| Formula | Symmetry | Method | Result |
|---|---|---|---|
| Sr-Rh compound Sr3Rh2 | P4/mbm | DFT-r2SCAN | D_calc 5.42 g/cc; ΔE vs. competing phases 118 meV/atom; crystal binding energy relative to isolated atoms 3.35 eV atom⁻¹; density of states at the Fermi level 0.34 per eV per atom |
| gallium aluminum oxide (Ga2Al4O9) | C2/c | DFT-HSE06 | calculated E_g 6.50 eV |